1. InAl<sub>7</sub>N<sub>8</sub> (Cm), boron replacing nitrogen (B<sub>N</sub>), chemically ordered alloy, 2a site, 4 Al neighbors, mean bond length 1.94 Å: DFT (r2SCAN) distance from the B atom to its nearest neighbour, N (charge +4) 1.49 Å, displacement of the B atom from the lattice site (charge +4) 1.90 Å, distance from the B atom to its nearest neighbour, Al (charge -1) 2.02 Å, displacement of the B atom from the lattice site (charge -1) 0.04 Å, distance from the B atom to its nearest neighbour, Al (charge -2) 1.98 Å, displacement of the B atom from the lattice site (charge -2) 0.06 Å
2. alpha-Si3N4 (P31c), B on Si's site, on the 6c site with 4 N neighbours at a mean 1.73 Å: hybrid DFT (HSE06) distance from the B atom to its nearest neighbour, N (charge 0) 1.58 Å, displacement of the B atom from the lattice site (charge 0) 0.08 Å